Calculated properties

O-terminated TiN(111) with 1 ML O on the sites of the next N layer and H on 1/3 of the O atoms, H2 adsorbed on a full inhibitor layer of trimethoxy(propyl)silane (bound by Si(nPr)(OMe)3 + H* → SiC5H13O2* + CH4O; 1.8 per nm²), cell footprint 1.62 nm²; r²SCAN+rVV10; nearest-neighbour distance from the molecule's H to surface O: 2.58 angstrom; net charge of the adsorbed molecule by Bader charge analysis: 0.00 e
a-Al2O3 (7.2 OH/nm²), H2 adsorbed on a full inhibitor layer of butanoic acid (bound by nPrCOOH + OH* → C4H7O2* + H2O; 4.5 per nm²), cell footprint 1.11 nm²; r²SCAN+rVV10 (remark: one patch of a glass that a learned potential made; the reference surface relaxed to a lower form; the slab has a lower form); nearest-neighbour distance from the molecule's H to surface O: 2.48 angstrom; net charge of the adsorbed molecule by Bader charge analysis: 0.00 e